First-principles data

Q: What does HSE06 hybrid DFT give for scandium incorporated on the manganese sublattice in Heusler MnRu2Sb (1 in every 8 substituted)?
A: The density of states within about 0.4 eV of the Fermi level is 0.305 states/eV per atom, the spin polarisation near the Fermi level is 63.81 %, the net spin moment of the cell is 29.45 μB and the largest spin moment on one atom is 4.143 μB.

Q: What does SOGGA give for the (11-20) surface of InAl4P3Sb2 (space group R3m) (4.1 Å film) (remark: doubtful: it includes the strain energy of another functional's geometry)?
A: The surface energy is 0.57 J/m2.

Task: estimate the r2SCAN meta-GGA result for the (11-20) surface plane of rhombohedral HfTiN2 (space group R-3m, rhombohedral) (6.2-Å-thick slab).
Answer: surface energy 3.00 J/m2

Task: estimate the r2SCAN meta-GGA result for cadmium incorporated on the palladium sublattice (next to 7 Ga, 1 Hf and 6 Pd) in trigonal HfPd3Ga2 (space group P-3m1, trigonal) (1 in every 18 substituted).
Answer: density of states within about 0.4 eV of the Fermi level 0.428 states/eV per atom